DFT results

Crystal, Symmetry, System, Method, Remark, Result
cubic BP, "Fm-3m, cubic", -, rSCAN, -, density of electronic states g(E) within roughly 0.2 eV on either side of the Fermi level 0.348 states/eV per atom; mean Fermi velocity ⟨vF⟩ 11.96 10⁵ m/s
orthorhombic HfW3B4, "Pmm2, orthorhombic", -, PET-OMAD-S (machine-learned potential), -, shear modulus (VRH average) 170.3 GPa; Hill Young's modulus EH 423.7 GPa; VRH Poisson's ratio 0.244; vL (polycrystal) 5.803 km s⁻¹; polycrystalline transverse sound velocity 3.377 km s⁻¹; Debye temperature (elastic) 505.5 K
orthorhombic Sc9Hf2Zr, "Immm, orthorhombic", -, HSEsol, -, density of electronic states g(E) within roughly 0.4 eV on either side of the Fermi level 1.205 states/eV per atom
Zr2VC2N, I4/mmm, -, DFT (PBEsol), -, density of electronic states g(E) within roughly 0.2 eV on either side of the Fermi level 0.542 states/eV per atom; DOS spin polarization near EF 14.03 %; shear modulus (VRH average) 172.0 GPa; Hill Young's modulus EH 418.9 GPa; c11 432.0 GPa; c12 172.9 GPa
tetragonal TaSi2C3, "I-4m2, tetragonal", -, optB88-vdW, -, density of electronic states g(E) within roughly 0.2 eV on either side of the Fermi level 0.372 states/eV per atom
tetragonal Y2Sc2CSb2, "I4/mmm, tetragonal", -, WC, -, calculated VBM–CBM gap 0.00 eV
monoclinic ordered Cd0.25Hg0.25Zn0.5Te0.25Se0.75, "Cm, monoclinic", -, r2SCAN+D4, -, calculated VBM–CBM gap 0.68 eV
tetragonal BaCaMg, "I4mm, tetragonal", -, PET-OMat-S (machine-learned potential), -, bulk modulus K 15 GPa
monoclinic Zn2SnSeS3, "Cm, monoclinic", -, PBE0, -, calculated VBM–CBM gap 3.29 eV
rhombohedral CoRh3O8, "R-3m, rhombohedral", -, r2SCAN+D3(BJ), -, net magnetic moment μ 0.17 μB per atom
NaZnAsO4, I-4, -, DFT (PBEsol), -, E_f -1.57 eV atom⁻¹
hexagonal Ti4CuAl5, "P-6m2, hexagonal", -, r2SCAN+SOC, -, atomic volume 15.9 Å³ per atom
rhombohedral Ba2Rh2Zn, "R-3m, rhombohedral", -, AM05, doubtful, density of electronic states g(E) within roughly 0.2 eV on either side of the Fermi level 0.678 states/eV per atom
tetragonal LaCo2BSi, "I4mm, tetragonal", -, hybrid DFT (HSE06), -, calculated VBM–CBM gap 0.00 eV
rhombohedral Al2B3N5, "R3m, rhombohedral", -, DFT (r2SCAN), -, calculated VBM–CBM gap 3.37 eV
orthorhombic ordered Ba0.75Ca0.25S, "Cmmm, orthorhombic", -, r2SCAN+D3(BJ)+SOC, doubtful, hole effective mass (harmonic mean over directions) 0.582 m_0
tetragonal Hf3Ru2Cu, "P4/mmm, tetragonal", -, DFT (r2SCAN), -, ρ_calc 13.17 g/cm³; nearest-neighbor distance averaged over all atoms 2.792 Å; a 3.212 Å; lattice parameter c 9.790 Å; mean bond length between the Cu site and its 8 nearest neighbours 2.803 Å
orthorhombic ReCoB2, "Amm2, orthorhombic", -, BLYP, doubtful: it includes the strain energy of another functional's geometry, E_f -0.06 eV atom⁻¹
monoclinic Cu2HgSiSeS2Te, "Cm, monoclinic", -, DFT (r2SCAN), -, atomic volume 22.2 Å³ per atom
NaAgCaPbCl6, R3, -, PET-OMat-S (machine-learned potential), -, bulk modulus K 26 GPa
monoclinic ZnWO4, -, "under uniaxial strain of +2.4% in the [001] direction, other dimensions fixed", SevenNet-0 (machine-learned potential), -, strain energy Es 4.984 meV per atom; applied uniaxial stress (σ > 0 for tension) 5.668 GPa
double perovskite Sr2AlTaO6, -, -, ωB97X, -, calculated smallest valence-to-conduction band gap at the same k-point 10.42 eV
RbVBr6, C2/m, -, hybrid DFT (HSE06), -, calculated VBM–CBM gap 1.38 eV
HgYAuGa, F-43m, -, DFT (r2SCAN), doubtful, mean Fermi velocity ⟨vF⟩ 9.330 10⁵ m/s